{"compound": "Fe₅Mn", "space_group": "No. 10", "system": "biaxial ε∥ = +0.5%, (010) plane", "method": "DFT (PBEsol)", "first-shell Mn bond distance (max.) [Å]": 2.417, "lattice strain Δd/d0 of the (010) planes [%]": -0.361}
{"compound": "Cd₂F₆KRb", "space_group": "No. 225", "system": "cell parameters taken from RbKZn₂F₆", "method": "HSE06@PBE", "computed electronic band gap [eV]": 5.10}